DFT results

Crystal	Case	Method	Remark	s-like net spin within the atom's PAW radius [electrons]	p-electron spin moment of the atom within its PAW sphere [electrons]	on-site d spin population (PAW sphere) [electrons]
InGaZnO4 in a low-density amorphous state at 4.75 g/cm³	In atom (neighbours O at 2.05, 2.07, 2.09 and 2.10 Å; nearest metal Ga at 3.17 Å; 4.37 Å from the defect) at an O vacancy (charge +1; the missing O was bonded to 1 In and 2 Ga; nearest metals In at 1.7 Å, Ga at 1.8 Å, Ga at 2.3 Å, Ga at 3.2 Å and Ga at 3.6 Å)	LAK on r2SCAN geometries	a learned potential made the glass; this form is never the stable one in HSE06	0.002	0.001	0.000